| Crystal | Symmetry | Method | Remark | Mixing energy relative to LiSr3IrO6 and NaSr3IrO6 in the R-3c structure [meV atom⁻¹] |
|---|---|---|---|---|
| Ir2Sr6LiNaO12 | R32 | DFT (LDA) | doubtful: it includes the strain energy of another functional's geometry | 1.755 |